Computed values

Within PBEsol, RuIr2NbO8 (Cmm2) (biaxial ε∥ = +0.5%, (001) plane) is found to have a lattice constant a of 6.475 Å, a lattice constant b of 6.595 Å, a lattice constant c of 6.135 Å, a density of 8.955 g/cm³, a mean distance to the nearest neighbour of 1.972 Å and a shortest distance from Ir to its first shell of neighbours of 1.972 Å.
Nb3Rh (Pm-3n) was studied in WC, where its computed band gap equals 0.00 eV. Measurements on Nb3Rh (Pm-3n) find a band gap of 0 eV (A15, a metal, no gap).
Within PBE+D4, Cs3Bi2Br9 perovskite (+1.5% [1-100] uniaxial strain) is found to have a mean electron mass of 0.38 electron masses.
Within PBE+D3(BJ), Sb2AlAs3 (I-4m2) (remark: without LO-TO splitting) is found to have a top optical phonon of 348 cm⁻¹.
Nb6CN2 (P312) was studied in PBE, where its density of states within about 0.2 eV of the Fermi level equals 0.330 states/eV per atom.
In5P2As3 (R3m) was studied in SevenNet-0 (machine-learned potential), where its shear modulus (Hill average) equals 20.23 GPa and its Young's modulus (Hill average) equals 53.08 GPa.
2H-SiC (P63mc) (+1.6% biaxial strain in the (10-10) plane, other dimensions held) was studied in PBE, where its hole mass (harmonic mean over directions) equals 0.651 m_e. In experiments on unstrained SiC (alpha, wurtzite, P63mc), the hole mass is 1 m_e (300 K).
MnBi (P6_3/mmc) (4.5 GPa) was studied in PBEsol, where its net moment equals 1.60 μB per atom. In experiments on MnBi (low-temperature phase, P63/mmc) at ambient pressure, the saturation moment per atom is 1.98 μB.
Within PBE, YZr (P-6m2) is found to have a lowest optical phonon at the zone centre (negative if imaginary) of 84.22 cm⁻¹.
Within r2SCAN, Pb2HfZrO6 (P4/mmm) (remark: doubtful) is found to have a mean electron mass of 0.29 electron masses.
Within PBE, NaLiAl2O4 (Pc) (biaxial ε∥ = -1%, (100) plane) is found to have a computed smallest direct gap of 4.458 eV.
Within PBE0@PBE, Ag2ClBr (R-3m) ((0001) in-plane biaxial strain of +3%, no out-of-plane cell relaxation) is found to have a computed smallest direct gap of 2.874 eV.